Calculated properties

DD-r2SCANH run on rocksalt magnesium sulfide in Fm-3m finished: calculated band-gap energy = 4.69 eV
HSE run on CaMgAsI in P3m1 finished: calculated band-gap energy = 2.73 eV